Computed values

r2SCAN run on Ti2Te3 (No. 12) finished: a = 14.46 Å, cell parameter along the b axis = 3.954 Å, cell length c = 10.47 Å, mass per unit volume = 6.245 g/cm^3, average nearest-neighbor distance = 2.749 Å, lattice angle β of the conventional cell = 121.8 degrees
PBEsol run on Ba3Sr3Ca (No. 176), Na substitutional on Ca, Na doping level: 16.7% finished: mean density of states in a window of roughly ±0.4 eV centred on EF = 1.481 states/eV per atom
rVV10 run on V4Nb2MoWTe16 (Amm2) finished: mass per unit volume = 6.975 g/cm^3, average nearest-neighbor distance = 2.761 Å, a = 13.88 Å, cell parameter along the b axis = 7.328 Å, cell length c = 12.69 Å, mean separation ⟨d⟩ between molybdenum and its 6 closest neighbors = 2.793 Å
HSE12+SOC run on HgPF6Br (P1) finished: calculated minimum direct energy gap = 3.886 eV